DFT results

formula & symmetry & case & functional & surface energy [J/m2] \\
\hline
HgCaCs$_2$F$_6$ (210) surface & No. 225 & - & r2SCAN+rVV10 & 0.64 \\
LBO (LiB$_3$O$_5$) & - & (210) surface plane & DFT-r2SCAN & 0.82 \\
delafossite CuCoO2 & R-3m & (11-20) surface, no spin & DFT-r2SCAN & 1.77 \\
KSbO$_3$ (0001) surface & No. 148 & - & r2SCAN+rVV10 & 0.38 \\
SnGaScSrBaO$_3$ (101) surface & No. 129 & - & DFT-r2SCAN & 0.74 \\
AlTm$_3$O$_6$ (11$\bar{2}$0) surface & No. 148 & - & DFT-r2SCAN & 1.65 \\
Sr2CuVO6 & Fm-3m & (110) surface & DFT-r2SCAN & 1.01 \\
Ti$_4$NiMg$_3$O$_{12}$ (10$\bar{1}$1) surface & No. 148 & - & DFT-r2SCAN & 1.34 \\
NbZr$_3$P$_8$ (102) surface & No. 6 & - & DFT-r2SCAN & 1.14 \\
As4S5 & P21/m & (111) surface & r2SCAN+rVV10 & 0.19 \\
Ag2Nb13S24 & P3m1 & (0001) surface & DFT-r2SCAN & 0.26 \\
Lu3Zr2Bi3 & P63/mcm & (11-20) surface & r2SCAN+rVV10 & 1.31 \\